* low-density non-crystalline InGaZnO₄ (mass density 5.24 g/cm³), O atom (bonded to 1 Ga and 2 Zn; 3.11 Å from the defect) at an O vacancy holding one H (charge +1; as H on metal; the missing O was bonded to 1 In, 2 Ga and 1 Zn; nearest metals Ga at 2.0 Å, Ga at 2.0 Å, Zn at 2.1 Å, In at 2.4 Å and Zn at 3.7 Å): HSE06 on r2SCAN geometries (remark: such values missed their lab check; a learned potential made the glass; the structure isn't a minimum in HSE06) C_Q(¹⁷O) 4.42 MHz
* amorphous mixed oxide of indium, gallium and zinc in the atomic proportions 1:1:2, O atom (bonded to 1 In, 1 Ga and 1 Zn; 3.11 Å from the defect) at an O vacancy holding two H (charge +2; as one H on metal and a hydroxyl; the missing O was bonded to 1 In, 1 Ga and 2 Zn; nearest metals In at 2.0 Å, Zn at 2.2 Å, Zn at 2.4 Å, Ga at 2.6 Å and Zn at 3.5 Å): r²SCAN (remark: such values missed their lab check; a learned potential made the glass; includes a lasting rearrangement of the glass) C_Q(¹⁷O) 4.46 MHz, quadrupole asymmetry parameter η 0.04
* amorphous In-Ga-Zn oxide (In:Ga:Zn = 2:1:2), O atom (bonded to 2 In, 1 Ga and 1 Zn; 3.56 Å from the defect) at an O vacancy (charge +2; the missing O was bonded to 2 In and 2 Zn; nearest metals In at 2.4 Å, Zn at 2.7 Å, In at 2.8 Å, Zn at 3.2 Å and In at 3.6 Å): LAK on r2SCAN geometries (remark: such values missed their lab check; a learned potential made the glass; includes a lasting rearrangement of the glass) C_Q(¹⁷O) 1.60 MHz
* amorphous mixed oxide of indium, gallium and zinc in the atomic proportions 1:3:2, O atom (bonded to 1 In, 1 Ga and 2 Zn at 1.98 to 2.07 Å), defect-free, quenched sample 7: HSE06 on r2SCAN geometries (remark: such values missed their lab check; a learned potential made the glass; the sign means little, as η is near 1) C_Q(¹⁷O) -2.02 MHz
* amorphous mixed oxide of indium, gallium and zinc in the atomic proportions 1:3:6, O atom (bonded to 1 In, 1 Ga and 2 Zn; 2.99 Å from the defect) at an O vacancy (charge 0; the missing O was bonded to 1 In, 2 Ga and 1 Zn; nearest metals Ga at 1.7 Å, Ga at 1.7 Å, Zn at 1.8 Å, In at 2.7 Å and Ga at 3.2 Å): HSE06 on r2SCAN geometries (remark: such values missed their lab check; a learned potential made the glass) C_Q(¹⁷O) 1.35 MHz
* amorphous mixed oxide of indium, gallium and zinc in the atomic proportions 1:1:4, O atom (bonded to 1 Ga and 3 Zn at 1.87 to 2.01 Å), defect-free, quenched sample 1: r²SCAN (remark: such values missed their lab check; a learned potential made the glass) C_Q(¹⁷O) 2.43 MHz, quadrupole asymmetry parameter η 0.64
* a-In-Ga-O (cation ratio In:Ga = 3:1), O atom (bonded to 4 In at 2.08 to 2.65 Å), defect-free, quenched sample 1: r2SCAN with semicore states (remark: such values missed their lab check; a learned potential made the glass) C_Q(¹⁷O) 2.86 MHz
* amorphous In-Ga-Zn oxide (In:Ga:Zn = 2:2:1), O atom (bonded to 2 Ga and 1 Zn at 1.82 to 1.99 Å), defect-free, quenched sample 2: r2SCAN with semicore states (remark: such values missed their lab check; a learned potential made the glass) C_Q(¹⁷O) 5.23 MHz
* amorphous Ga₂O₃ (a-Ga₂O₃), O atom (bonded to 3 Ga; 3.77 Å from the defect) (the lower in coupling of 2 such) at interstitial H (charge +1; as a hydroxyl; nearest metals Ga at 2.5 Å, Ga at 2.7 Å, Ga at 2.8 Å, Ga at 2.8 Å and Ga at 2.8 Å): LAK on r2SCAN geometries (remark: such values missed their lab check; a learned potential made the glass) C_Q(¹⁷O) 5.37 MHz